At the DFT-HSE06 level, BaCa5O6 (space group #12) shows a calculated band gap of 4.8 eV.
At the DFT-PBEsol level, Mn6O (space group P-31m) shows an elastic stiffness c33 of 491.1 GPa, an elastic stiffness c44 of 154.1 GPa, a polycrystalline Poisson's ratio ν (Hill average) of 0.321, a longitudinal sound velocity v_l (polycrystalline) of 7.500 km s⁻¹, a polycrystalline shear wave velocity of 3.848 km s⁻¹ and a Debye temperature derived from elastic moduli of 599.8 K.
According to SevenNet-0 (machine-learned potential), UPdZn (space group P-62m) (remark: not the ground state) has a formation energy from the elements of -0.3 eV/atom.
At the DFT-r2SCAN level, TaPb2 (space group Fddd) (+3% uniaxial strain along [010], other dimensions held) shows an average nearest-neighbor distance of 2.996 Å, a shortest Pb–X distance (X in the first shell) of 2.965 Å and a distance from lead to the furthest atom in its first coordination sphere of 3.809 Å.
According to DFT-HSE06, Hf3Ta2CrN6 (space group #156) has a calculated band gap of 0.0 eV.
At the DFT-r2SCAN level, ordered ZrSi1.25Ge0.75 (space group #8) shows a volume of 17 Å³/atom.
According to DFT-HSE06, TiCo6Si5 (space group #65) (pressurized to 3 GPa) has a calculated band gap of 0.0 eV.
According to DFT-PBEsol, cubic LaCuO3 has a density of electronic states g(E) within roughly 0.2 eV on either side of the Fermi level of 0.224 states/eV per atom.